Calculated properties

We ran rev-vdW-DF2 on the surface step Ti(C6H6)2* → Ti(C6H6)* + C6H6* on Si-terminated C54-TiSi2(111) with a preadsorbed Si coverage of 8.8 nm⁻² (lateral cell area: 1.82 nm²) (remark: the search may have missed a lower arrangement of the layer; DFT didn't follow the whole path) and found that its Ti-C distance in the transition state (breaking bond) is 3.63 Å, its magnitude of the transition state's imaginary frequency (rigid slab) is 80 cm-1, its net Bader charge on the adsorbate in the transition state is 0.92 e and its zero-point correction to the forward barrier is -0.06 eV.